Simulation summary

r2SCAN+rVV10 predicts that BaGeSb [P-6m2] has an atomic volume of 33 A^3/atom.

r2SCAN+U shifted to the HSE06 gap gives CrO6PmW [P-31c] (remark: 4f levels left out) a threshold energy for direct absorption of 1 per micrometer of 3.92 eV, a calculated onset–gap separation (E_onset − E_gap) of 0.24 eV, a threshold energy for direct absorption of 10 per micrometer of 4.00 eV, a coefficient of direct absorption for 589 nm light of 0.00 per μm and an ideal PCE at 0.5 μm absorber thickness (direct transitions only) of 0.1 %.

r2SCAN+rVV10 predicts that C3H8NO5P [P2_1/c] has a per-atom electron population of the occupied C(2p) states of 2.6, an occupied C 2p band center relative to the valence band maximum of -4.78 eV, a per-atom electron population of the occupied H(1s) states of 0.6, an occupied H 1s band center relative to the valence band maximum of -5.73 eV, a per-atom electron population of the occupied P(3p) states of 1.3 and an occupied P 3p band center relative to the valence band maximum of -4.92 eV.

r2SCAN+rVV10 predicts that Bi4CdGa4S [R3m] has a Ga–S nearest-neighbor distance of 2.32 Å, a Cd–S nearest-neighbor distance of 2.67 Å and a Ga–Bi nearest-neighbor distance of 2.71 Å.